Calculated properties

Ti5Rh6Au [#71]; DFT (r2SCAN); formation energy: -0.8 eV per atom
NiIr2Ge4 [#12]; DFT (r2SCAN); formation energy: -0.2 eV per atom
K2As [#166]; r2SCAN+rVV10; formation energy: -0.5 eV per atom
CsRbAgP [#40]; r2SCAN+rVV10; formation energy: -0.4 eV per atom